Computed values

ZrFe5B2 (Immm), no spin | DFT-LDA | atomic volume 10.0 Å3/atom
Cd₂SeTe (Cm), at the lattice parameters of Sn₂SeTe | r2SCAN+rVV10 | calculated VBM–CBM gap 1.01 eV